| formula | space group | method | result |
|---|---|---|---|
| SrZn2Si2 | P4/nmm | r2SCAN meta-GGA | dNN(Zn–Si) 2.45 Å; dNN(Sr–Si) 3.25 Å |
| CsPaN2 | R-3m | r2SCAN meta-GGA | dNN(Pa–N) 2.33 Å; dNN(Cs–N) 3.28 Å |